DFT results

Calculations on MnNaRbCl4 (P21/m) with r²SCAN+U+rVV10 yield a highest spin moment in any atom-centred sphere of 4.29 μB.
Calculations on PtNi4V5 (P4/mmm) with r2SCAN meta-GGA yield a highest spin moment in any atom-centred sphere of 0.73 μB.
Calculations on chromous bromide (C2/m) with r²SCAN+U+rVV10 yield a highest spin moment in any atom-centred sphere of 3.56 μB.
Calculations on TaAmO2N (Ama2) with r2SCAN meta-GGA yield a highest spin moment in any atom-centred sphere of 6.09 μB, a mean spin splitting ⟨ΔE_s⟩ of the filled bands (topmost 1 eV) of 0.009 eV, a mean spin splitting ⟨ΔE_s⟩ of the empty bands (lowest 1 eV) of 0.023 eV, a largest transport spin polarization of 16 % and a total energy of the lowest non-AM ordering minus that of the lowest AM ordering of 7.4 meV per magnetic atom.
With r²SCAN+rVV10, we obtain for CrBaSe3 (C2221) a highest spin moment in any atom-centred sphere of 2.68 μB and a total energy of the lowest non-AM ordering minus that of the lowest AM ordering of -33 meV per magnetic atom.
Calculations on Zn3Au4Mn2 (C2/m) with r2SCAN meta-GGA yield a highest spin moment in any atom-centred sphere of 4.16 μB.
Calculations on MnMoVTi (P4mm) with r2SCAN meta-GGA yield a highest spin moment in any atom-centred sphere of 3.12 μB.
With r2SCAN meta-GGA, we obtain for AlAuMn4C2 (P-6m2) a highest spin moment in any atom-centred sphere of 2.71 μB, a mean spin splitting ⟨ΔE_s⟩ of the filled bands (topmost 1 eV) of 0.031 eV, a mean spin splitting ⟨ΔE_s⟩ of the empty bands (lowest 1 eV) of 0.022 eV, a largest transport spin polarization of 0.0 % and a total energy of the lowest non-AM ordering minus that of the lowest AM ordering of 1.0 meV per magnetic atom.